| crystal | symmetry | method | remark | energy relative to the P-6 order [meV/atom] |
|---|---|---|---|---|
| hexagonal Al3 Ni1 Pd1 Pt1 Zr3 | P-62m, #189 | TM | doubtful: it includes the strain energy of another functional's geometry | -2.104 |